Simulation summary

formula, system, method, remark, quadrupole coupling C_Q of ¹⁷O [MHz], field-gradient asymmetry η
amorphous phase of InGaZnO₄ (3 K/ps quench), "O atom (neighbours Ga at 1.89 Å (which has 4 O), Zn at 1.96 Å (4 O), Zn at 2.02 Å (4 O), Ga at 2.09 Å (3 O); 3.23 Å from the defect) at an O vacancy holding one H (charge -1; as H on metal; the missing O was bonded to 2 Ga and 1 Zn; nearest metals Ga at 1.6 Å, Zn at 1.7 Å, Ga at 2.1 Å, Ga at 3.1 Å and Zn at 3.5 Å)", HSE06 on r2SCAN geometries, "such values missed their lab check; a learned potential made the glass; it may ionize in a larger cell; metals trap two of the electrons, and in HSE06 such forms are almost never as stable as charge +1; the sign means little, as η is near 1", -2.87, 0.96